First-principles data

* LaZn6Ga2 (P4/mmm, #123): DFT-r2SCAN wavelength at the reflectance minimum 520 nm, reflectivity at the dip 63 %
* Mn3Ga (Fm-3m, #225): DFT-r2SCAN wavelength at the reflectance minimum 510 nm, reflectivity at the dip 33 %
* AuSnSe (Pnma, #62): r²SCAN+rVV10 wavelength at the reflectance minimum 510 nm, reflectivity at the dip 47 %
* Sr2RhIrZn6 (R-3m): DFT-r2SCAN wavelength at the reflectance minimum 540 nm, reflectivity at the dip 36 %
* Nb2NiTe5 (Cmcm, #63): r²SCAN+rVV10 wavelength at the reflectance minimum 440 nm, reflectivity at the dip 34 %
* ScRu2Sn (P4/mmm, #123): DFT-r2SCAN wavelength at the reflectance minimum 450 nm, reflectivity at the dip 42 %
* Sc2IrAl8 (P4/mmm, #123): DFT-r2SCAN wavelength at the reflectance minimum 700 nm, reflectivity at the dip 54 %
* SrPdInGa (R3m, #160): DFT-r2SCAN wavelength at the reflectance minimum 430 nm, reflectivity at the dip 23 %
* Cr4Mn5Al (P4/mmm): DFT-r2SCAN wavelength at the reflectance minimum 600 nm, reflectivity at the dip 41 %
* ScHf3Ir12 (P4/mmm, #123): DFT-r2SCAN wavelength at the reflectance minimum 450 nm, reflectivity at the dip 41 %
* CaNiAsH2 (P63/mmc): DFT-r2SCAN wavelength at the reflectance minimum 660 nm, reflectivity at the dip 34 %
* SrPdGa (P-6m2, #187): DFT-r2SCAN wavelength at the reflectance minimum 410 nm, reflectivity at the dip 36 %
* La2Pd4As3P (P-4m2, #115): DFT-r2SCAN wavelength at the reflectance minimum 650 nm, reflectivity at the dip 41 %
* cobalt dioxide (Pnnm, #58): r²SCAN+U wavelength at the reflectance minimum 530 nm, reflectivity at the dip 28 %
* SrMgRh (I4/mmm, #139): DFT-r2SCAN wavelength at the reflectance minimum 460 nm, reflectivity at the dip 43 %
* Ca3Pt2P4 (C2/m, #12): DFT-r2SCAN wavelength at the reflectance minimum 630 nm, reflectivity at the dip 32 %